crystal, symmetry, system, functional, remark, result
"adsorbed SiCl4 on tetragonal WSi2(112) (Si termination, 18.5 W/nm² preadsorbed)", -, 1.24 nm² cell, optB88-vdW//rev-vdW-DF2, the same calculation in rev-vdW-DF2 missed its lab check on clean surfaces; an adsorbed state may be short-lived; it may split as it lands; the layer is metastable, adsorbate binding energy (negative = attractive) -1.41 eV
h-BN, P63/mmc, "O on N's site, net spin 0 μB at charge +1 and 1 μB at charge 0", r2SCAN, such energies were too low in their lab check, "vertical optical ionization energy, electron to the conduction band, initial charge state 0 2.15 eV; vertical transition energy for radiative hole capture, initial charge state 0 2.64 eV"
cleavage of one Al–Cl bond in adsorbed Al(N(CH3)2)Cl2 to give adsorbed Al(N(CH3)2)Cl and Cl on Al-terminated Ni2Al3(10-11), -, -, harmonic transition-state theory on optB88-vdW//rev-vdW-DF2, the same calculation in rev-vdW-DF2 missed its lab check on barriers, "log10 k_fwd (s⁻¹) at 200 °C 9.4; log10 k_fwd (s⁻¹) at 300 °C 10.1; log10 k_fwd (s⁻¹) at 400 °C 10.5; lg(k_rev/s⁻¹) at 300 °C, site-normalised, unit coverages 10.4; log10 of the reaction probability per gas-surface collision at 300 °C 0.0"
"ZnEt2 adsorbed on Ge(111), with one H on each top Ge atom", -, "coverage 0.80 per nm², intact", r2SCAN+rVV10, -, "E_def,surf 0.01 eV; adsorbate preparation energy 0.02 eV; interaction energy of the deformed adsorbate and surface -0.45 eV; non-local dispersion part of the adsorption energy -0.30 eV"
amorphous In-Ga oxide (In:Ga = 3:1), -, "Ga atom (bonded to 4 O; 3.90 Å from the defect) at an O vacancy holding two H (charge +2; as one H on metal and a hydroxyl; the missing O was bonded to 3 In and 1 Ga; nearest metals In at 2.1 Å, Ga at 2.2 Å, In at 2.2 Å, In at 2.5 Å and In at 3.4 Å)", r2SCAN, such values missed their lab check; a learned potential made the glass, ⁷¹Ga quadrupolar coupling constant C_Q -15.7 MHz; asymmetry ηQ of the quadrupole coupling tensor 0.81
hexagonal La2O3, -, "Sb at the La position (Sb_{La}), net spin 1 μB at charge -1 and 0 μB at charge -2, in a metastable form at charge -2", HISS, one charge is never the lowest (negative U), total mass-weighted distortion ΔQ (-1/-2) 3.82 amu^½ Å; maximum atomic displacement between charge states -1 and -2 0.29 angstrom
amorphous indium-zinc oxide (5:1 In:Zn), -, "O atom (bonded to 4 In; 3.85 Å from the defect) at an O vacancy (charge 0; the missing O was bonded to 2 In and 2 Zn; nearest metals In at 1.6 Å, Zn at 1.9 Å, In at 2.2 Å, Zn at 2.7 Å and In at 3.8 Å)", r2SCAN, not checked against measurements; a learned potential made the glass; it may ionize in a larger cell; with the core hole its sign may differ, "O 1s XPS binding energy shift (initial-state approximation) referenced to the mean of all O sites in the defect-free film 0.16 eV; O 1s binding energy shift in the initial-state approximation, relative to the same atom without the defect 0.08 eV"
"RuAl/HfO2/RuAl capacitor (polar Pca2_1 (001) film, (110) electrodes, short-circuited)", -, "8 cation planes thick, CsCl-type RuAl strained to fit the film, abrupt single-domain model, polarization counted from cubic fluorite, polarized from bottom to top, with one O moved from the film's outermost layer into the electrode at the top interface, one per 79 Å², neutral cell, planes counted from the interface that the polarization points away from", r2SCAN+rVV10, not checked against measurements, out-of-plane polar cation–anion displacement in cation layer 2 0.29 angstrom; out-of-plane polar cation–anion displacement in cation layer 3 0.30 angstrom; out-of-plane polar cation–anion displacement in cation layer 4 0.30 angstrom; out-of-plane polar cation–anion displacement in cation layer 5 0.31 angstrom; out-of-plane polar cation–anion displacement in cation layer 6 0.31 angstrom; out-of-plane polar cation–anion displacement in cation layer 7 0.32 angstrom
α-cristobalite SiO2(101) slab bearing 4.9 single silanols (≡Si-OH) per square nanometer of surface, -, "band of the antisymmetric Ru-C stretch of C bonded to O and Ru (one mode per cell) at the reacting site after the step O-Ru(C5H5)(CO)2* + H2O → O-Ru(OH)(CO)2* + CpH (earlier: RuCpEt(CO)2 binds at O-H and loses Et as C2H6), 1.6 nm² cell", r2SCAN+rVV10, "the product may have lower forms; less sure, as it couples to atoms that were held", relative contribution of the named vibration to the band 60 %
zinc-blende GaP, F-43m, "Cu on Ga's site, charge -1, spin 1/2, about C1 symmetry, nucleus: P with 1 Cu at 2.30 Å and 3 Ga at 2.34 to 2.36 Å, 2.3 Å from the atom with the most spin", HSE06, the isotropic part lacks core polarization, eigenvalue of A(³¹P) closest to zero 175 MHz; intermediate-magnitude principal value of the ³¹P hyperfine tensor 177 MHz; ³¹P HFC Azz (principal value of largest magnitude) 425 MHz
Al(CH3)3Cl(ads) → Al(CH3)3(ads) + Cl(ads) on the Ru(0001) surface, -, -, optB88-vdW//rev-vdW-DF2, "the same calculation in rev-vdW-DF2 missed its lab check; a bond is so stretched that an adsorbate may be little more than its pieces; only an estimate, as no saddle converged; the top lies below the separated reactants or products", "ETS − EIS, with the adsorbed reactant as initial state 0.22 eV"
"antipolar Pbca phase of ZrO2 with Y and Nb substituted on 6.25% and 6.25% of the cation sites, respectively", -, "clamped to the polar phase's (001) plane at +2% biaxial strain, in its own lowest orientation, one quasi-random Zr28Y2Nb2O64 cell", r2SCAN+rVV10, not checked against measurements, theoretical VBM–CBM gap (counting any defect levels) 3.53 eV
alpha-As2Te3, C2/m, interstitial Mg, HSE06, "a lower state may be missing; the guest may have taken a host atom's site; spin-orbit coupling matters here, and is left out; this method missed its lab check", (0/2+) defect level below the bottom of the conduction band 0.06 eV
"O vacancy next to 2 substitutional N on 2 neighboring O sites, near the interface of amorphous ZrO2 on amorphous Al2O3", -, 0.1 Å into the amorphous Al2O3 from interface 1, r2SCAN, one site in one model; shallow levels aren't counted; involves a charge at which two N have bonded as N2 or its anion; a nearby site is lower; a lower state of another sort isn't counted; the defect moves or rebonds away from this site; includes a wider rearrangement of the stack, most stable defect charge state with the Fermi energy at the amorphous ZrO2 valence-band edge 6 e; stable charge q with the Fermi energy at the amorphous ZrO2 conduction-band edge -2 e
short-circuited capacitor of tetragonal P42/nmc ZrO2(100) with Ta-terminated TaN(111) electrodes, -, "8 cation planes thick, clamped to the polar phase's lattice, pseudocubic indices, fourfold axis in the plane along the polar phase's long axis, rock-salt TaN strained to fit the film, abrupt single-domain model, planes counted from an interface, mean of both sides", r2SCAN+rVV10, not checked against measurements; an electrode reconstructed, cation ⟨q_Bader⟩ in cation layer 1 2.21 e; cation ⟨q_Bader⟩ in cation layer 2 2.67 e; cation ⟨q_Bader⟩ in cation layer 3 2.68 e; cation ⟨q_Bader⟩ in cation layer 4 2.68 e
gaseous Mn(allyl)2, -, name: bis(allyl)manganese, binary-encounter-Bethe (BEB) theory on G0W0 levels//ωB97X-D3(BJ), not checked against measurements; a ground state's spin is unsure, electron-impact total ionization cross section (TICS) at 50 eV 20.3 Å²; electron-impact total ionization cross section (TICS) at 70 eV 21.4 Å²; electron-impact total ionization cross section (TICS) at 100 eV 20.8 Å²; electron-impact total ionization cross section (TICS) at 200 eV 16.8 Å²; electron-impact total ionization cross section (TICS) at 500 eV 10.0 Å²; electron-impact total ionization cross section (TICS) at 1000 eV 6.15 Å²
amorphous InGaZnO_x (In/Ga/Zn molar ratio 3/1/1), -, "O atom (bonded to 2 In and 1 Ga; 3.39 Å from the defect) at interstitial H (charge +1; as a hydroxyl; nearest metals In at 2.6 Å, Ga at 2.7 Å, In at 2.7 Å, In at 2.9 Å and In at 3.0 Å)", r2SCAN, "not checked against measurements; a learned potential made the glass; without the cell's charged background, about 0.2 eV higher per unit of positive charge; with the core hole its sign may differ", "O 1s XPS binding energy shift (initial-state approximation) referenced to the mean of all O sites in the defect-free film 0.53 eV; O 1s binding energy shift in the initial-state approximation, relative to the same atom without the defect 0.30 eV"
the aqueous cleavage of the Sn-O bond of Sn(OH)3-OSn(OH)2CH3 (a cluster model of a tin-oxo resist) by F⁻, -, "3 further explicit waters, etchant at 1 mol/L, a path on which the metal first binds the new group", ωB97M-V/SMD//B3LYP-D4, "this method missed its lab check; the metal has fewer neighbors than in many solids, so may react far more easily than its film; the metal may hold too few waters; ωB97M-V's barriers on metals are below measured ones; forms with a further bridge, which can be much lower, were left out", Δ‡G at 25 °C (greatest increase from the reactants or any preceding local minimum) 40.5 kJ mol⁻¹; per-bond log10 TST rate (rate in s⁻¹) for 1 M etchant at T = 25 °C 5.7
amorphous indium-zinc oxide (2:1 In:Zn), -, "In atom (bonded to 6 O; 3.71 Å from the defect) at interstitial H (charge -1; as H on metal; nearest metals In at 1.8 Å, In at 2.1 Å, In at 2.4 Å, Zn at 3.0 Å and Zn at 3.1 Å)", LAK on r2SCAN geometries, "such values missed their lab check, which had only other elements; a learned potential made the glass; usually not the lowest form at this charge", C_Q (e²qQ/h) of ¹¹⁵In 273 MHz
"Te-doped BP (F-43m, 3.12% of P sites substituted, 1.3×10²¹ cm⁻³)", -, "periodic array of neutral dopants, at the undoped r2SCAN lattice, no spin-orbit coupling", HSE06 on r2SCAN geometries, not checked against measurements, "Fermi velocity relative to that of the undoped band, corrected for supercell zone folding 1; fraction of spectral weight remaining in the unfolded band at the Fermi surface (FS) 97 %; Te contribution to the band at the Fermi level 5.6 %; Fermi-surface band character from the original atom on the dopant site, before substitution 1.9 %"
tetragonal SrTiO3, I4/mcm, "Os at the Ti position (Os_{Ti}), net spin 2 μB at charge +2 and 3 μB at charge +1", r2SCAN, "the carrier changes its orbital on the way; depends on the cell's size; may include a distortion of the host itself; from an extrapolated curve; such barriers missed their lab check, and real ones can be far lower", "height of the crossing point above the initial-state minimum in the configuration coordinate diagram, hole capture at q = +1 0.00 eV"
non-polar orthorhombic (Pbcn) Hf0.5Zr0.5O2 with Sn on 6.25% of the cation sites, -, "clamped to the polar phase's (001) plane at 0% biaxial strain, in its own lowest orientation, one quasi-random Hf15Zr15Sn2O64 cell", LDA, not checked against measurements, relative energy (polar Pca2_1 film = 0) 130.0 meV per formula unit
orthorhombic Si2N2O, Cmc2_1, "defect pair of B at the Si position and a N antisite on the O site (B_{Si}–N_{O}), charge +1, spin 1/2, about C1 symmetry, nucleus: Si with 1 O at 1.60 Å and 3 N at 1.70 to 1.81 Å, 2.68 Å from the atom with the most spin", r2SCAN on HSE06 geometries, -, atomic spin population (Voronoi partitioning) 0.018 electrons
GeO2 glass, -, "reaction Ge-O + HBr → Ge-Br + H-O of one molecule with one Ge-O bond, at one 1.74 Å bond picked as typical, with the attacked Ge bonded to 4 O, and the leaving O to 2 Ge at an angle of 127° to the bond", PBE0-D3(BJ) on r2SCAN+rVV10 geometries, a learned potential made the glass; the attacked bond doesn't fully break; a higher saddle may lie on the way, theoretical Eg(Γ) at the transition state 4.35 eV